monoclinic-phase ZrO₂ (P21/c) with 3.12% of anion sites occupied by Se, Zr₃₂O₆₂Se₂ periodic cell, no epitaxial constraint, relaxed lattice | r²SCAN+rVV10 | ECN(Zr) 6.6 | average bond length lav of Zr 2.153 Å | ECN(O) 3.4 | average bond length lav of O 2.150 Å | ECN(Se) 3.6 | average bond length lav of Se 2.599 Å
non-polar orthorhombic (Pbcn) ZrO2 with S on 3.12% of the anion sites, Zr₃₂O₆₂S₂ periodic cell, no epitaxial constraint, relaxed lattice | r²SCAN+rVV10 | ECN(Zr) 5.6 | average bond length lav of Zr 2.104 Å | ECN(O) 2.9 | average bond length lav of O 2.102 Å | ECN(S) 3.9 | average bond length lav of S 2.537 Å